First-principles data

When unstrained ZnSiP2 (I-42d) is measured, the band gap is 2.08 eV (300 K, pseudodirect, reflectance spectra).
Task: estimate the SOGGA11 result for chalcopyrite ZnSiP2 in I-42d (+1% biaxial strain in the (001) plane).
Answer: calculated band-gap energy 0.70 eV

Q: What does HSE06 give for ordered In$_{0.8}$Al$_{0.2}$As in #82?
A: The calculated band-gap energy is 0.84 eV.

Task: estimate the HISS result for SnTa$_{5}$ in #65.
Answer: density of states within about 0.2 eV of the Fermi energy 0.382 states/eV per atom

Task: estimate the HSE06 result for Pd$_{2}$La$_{2}$GeAs in #187.
Answer: bulk modulus B$_{0}$ 95 GPa